DFT results

Formula; Symmetry; Case; Functional; Remark; Result
C dangling bond (backed by three Si, a C adatom over a second-layer C) with added H near the interface of SiO2 on the polar faces of 4H-SiC (model 2); -; 0.4 Å into the amorphous SiO2 from interface 1, the Si face, (0001), of 4H-SiC against SiO2; HSE06; "one site in one model; a lower structure may be missing; the defect moves or rebonds away from this site; this method missed its lab check"; transition level above valence band of 4H-SiC (+2/0) 0.72 eV
Pd2Al3; P-3m1; interstitial Al; RPBE + defect scattering theory; not checked against measurements; residual resistivity in the dilute limit (averaged over directions) 4.73 μΩ cm per at.%